First-principles data

## SnCd4SeTe4 (R3m), on the lattice of SnGe4SeTe4
rev-vdW-DF2 results
mean nearest-neighbour (NN) spacing: 2.994 angstrom
mean bond length between the Cd site and its 6 nearest neighbours: 3.016 angstrom

## Cd3SnS4 (#166), on the lattice of Cd3GeS4
r²SCAN results
mean nearest-neighbour (NN) spacing: 2.739 angstrom
mean bond length between the Sn site and its 3 nearest neighbours: 2.739 angstrom

## ZrPtNi2Si4 (#6), +3% shear strain between [010] and [001]
r²SCAN results
mean nearest-neighbour (NN) spacing: 2.359 angstrom
minimum distance from Si to its nearest neighbors: 2.251 angstrom
longest Si–X distance (X = first-shell neighbor): 2.866 angstrom

## Rb2TiF6 (#164), on the lattice of Rb2HfF6
PBE results
mean nearest-neighbour (NN) spacing: 2.178 angstrom
mean bond length between the Ti site and its 6 nearest neighbours: 1.902 angstrom

## HfWN2 (#187), +4.5% shear strain between [0001] and [11-20]
PBE results
mean nearest-neighbour (NN) spacing: 2.177 angstrom
minimum distance from Hf to its nearest neighbors: 2.294 angstrom
longest Hf–X distance (X = first-shell neighbor): 2.417 angstrom

## ordered MoS1.5Se0.5, two-dimensional structure
PBEsol results
mean nearest-neighbour (NN) spacing: 2.409 angstrom
thickness between the outermost atoms: 3.271 angstrom
a-axis lattice constant: 3.171 angstrom
b-axis length: 5.487 angstrom
mean bond length between the Mo site and its 6 nearest neighbours: 2.423 angstrom

## Fe2Co3Pd3 (R-3m), on the lattice of Fe2Co3Ni3
PBEsol results
mean nearest-neighbour (NN) spacing: 2.306 angstrom
mean bond length between the Pd site and its 14 nearest neighbours: 2.565 angstrom

## NiFe7 (Cmmm), on the lattice of NiCu7
PBE results
mean nearest-neighbour (NN) spacing: 2.533 angstrom
mean bond length between the Fe site and its 12 nearest neighbours: 2.550 angstrom

## LaPd2Si2 (#139), +1.5% biaxial strain in the (001) plane, other dimensions held
PBE results
mean nearest-neighbour (NN) spacing: 2.650 angstrom
minimum distance from Si to its nearest neighbors: 2.438 angstrom
longest Si–X distance (X = first-shell neighbor): 2.529 angstrom

## TiPt4Te6Se4 (#156), +2.4% biaxial strain in the (0001) plane, other dimensions held
rev-vdW-DF2 results
mean nearest-neighbour (NN) spacing: 2.683 angstrom
minimum distance from Te to its nearest neighbors: 2.676 angstrom
longest Te–X distance (X = first-shell neighbor): 2.827 angstrom

## Rb4HgP2 (#166), on the lattice of K4HgP2
PBEsol results
mean nearest-neighbour (NN) spacing: 2.899 angstrom
mean radius of the first coordination shell around the rubidium site: 3.610 angstrom

## ordered ScAl0.5Ga0.5O3 (#146), on the lattice of V2AlGaO6
PBEsol results
mean nearest-neighbour (NN) spacing: 1.888 angstrom
mean bond length between the Sc site and its 6 nearest neighbours: 2.067 angstrom